Computed values

According to r2SCAN, orthorhombic Sr3GeBr2 (Immm) has an average volume per atom of 34 A^3/atom. At the the spin-polarised Bethe-Salpeter equation (on G0W0's levels from HSE06) level, inverse spinel nickel ferrite (Imma) shows a lowest crystal-field (d-d) exciton energy calculated with the BSE of 1.37 eV.